DFT results

Calculations on Au2Ga5 in C2/c, #15 with PBEsol yield a bulk modulus B of 88 GPa.

With PET-OMat-S (machine-learned potential), we obtain for Hf3ZrW2Si6C12 in P31m, #157 a bulk modulus B of 178 GPa.

Calculations on Ru5Pt4 in I4/mmm with PET-OMAD-S (machine-learned potential) yield a bulk modulus B of 295 GPa.

With MACE-MPA-0 (machine-learned potential), we obtain for In3Al2B3P8 in P222, #16 a bulk modulus B of 84 GPa.

With PBEsol, we obtain for ScNb2B6 in P6/mmm a bulk modulus B of 271 GPa.

With MACE-MPA-0 (machine-learned potential), we obtain for MnCoRh2Al4 in I4mm a bulk modulus B of 150 GPa.

With MACE-MPA-0 (machine-learned potential), we obtain for Al4Si2SeS in I-4, #82 a bulk modulus B of 76 GPa.

Calculations on Mg2Rh in P-62m, #189 with PBEsol yield a bulk modulus B of 86 GPa.